Computed values

HSE06 hybrid DFT predicts that an As dangling bond (backed by one As, one Ga and one In) with O in place of the As near the interface of Al2O3 on As-terminated In0.5Ga0.5As(001) (interface 1 (Al2O3 on the upper As-terminated In0.5Ga0.5As(001) face), 0.9 Å into the In0.5Ga0.5As) (remark: one site in one model; includes a wider rearrangement of the stack; not checked against measurements) has a passivation reaction energy (negative if exothermic) exchanging atoms with O2 molecules and grey As (Fermi level at mid-gap of In0.5Ga0.5As) of -1.44 eV.